[HSE06 hybrid DFT] SrPbBi2 (P4/mmm, No. 123): ΔEf = -0.46 eV/atom
[PET-OMat-S (machine-learned potential)] Ru3CoNiAl5 (P4mm, No. 99): ΔEf = -0.64 eV/atom
[DFT (PBEsol)] NbIrCoAl (P4_2/mmc, No. 131): ΔEf = -0.45 eV/atom
[MACE-MPA-0 (machine-learned potential)] Sc3ZnS (Cmcm, No. 63): ΔEf = -0.91 eV/atom
[DFT (PBEsol)] K2NaTiOF5 (I4mm, No. 107): ΔEf = -3.07 eV/atom
[PET-OMat-S (machine-learned potential)] KTlMnSnI6 (R3, No. 146): ΔEf = -0.82 eV/atom
[SevenNet-0 (machine-learned potential)] Ti4S5Te3 (P3m1, No. 156) (remark: doubtful: it includes the strain energy of another functional's geometry): ΔEf = -1.08 eV/atom
[PET-OMAD-S (machine-learned potential)] Li3VTe4 (P-43m, No. 215): ΔEf = -0.54 eV/atom
[PET-OMat-S (machine-learned potential)] Cs2NiBrCl5 (I4mm, No. 107): ΔEf = -1.34 eV/atom
[r2SCAN+SOC] Ti3Cu2AgS8 (R-3m, No. 166): ΔEf = -1.06 eV/atom
[HSE06 hybrid DFT] CdTaNi2 (P4/mmm, No. 123): ΔEf = -0.14 eV/atom
[HSE06 hybrid DFT] Cs2LuScS4 (R-3m): ΔEf = -1.94 eV/atom
[DFT (PBEsol)] Ba2SnTiO6 (Fm-3m, No. 225): ΔEf = -2.75 eV/atom
[r2SCAN+D3(BJ)] Ba2Ag2ZnO2Te2 (I4/mmm): ΔEf = -1.50 eV/atom
[MACE-MPA-0 (machine-learned potential)] MgZn5S6 (P3m1, No. 156): ΔEf = -0.91 eV/atom
[vdW-DF2] β-Ti3Au (Pm-3n): ΔEf = -0.28 eV/atom
[RPA@r2SCAN] Ta4Ni (I4/m): ΔEf = 0.03 eV/atom
[r2SCAN meta-GGA] Mn3Fe3PtNi (P4mm): ΔEf = -0.09 eV/atom
[PET-OMat-S (machine-learned potential)] Na9PTe3 (Pm-3m, No. 221): ΔEf = -0.75 eV/atom
[r2SCAN+D3(BJ)] BiAs7Te12 (Pm, No. 6): ΔEf = 0.02 eV/atom
[r2SCAN meta-GGA] Bi3O4At (P4/mmm): ΔEf = -1.25 eV/atom
[r2SCAN meta-GGA] TiVGe (I4/mmm, No. 139): ΔEf = -0.64 eV/atom
[r2SCAN+rVV10] Sn2S3Se (P-1, No. 2) (remark: doubtful: it includes the strain energy of another functional's geometry): ΔEf = -0.55 eV/atom
[SevenNet-0 (machine-learned potential)] MoCu3Al6 (P3m1, No. 156): ΔEf = -0.21 eV/atom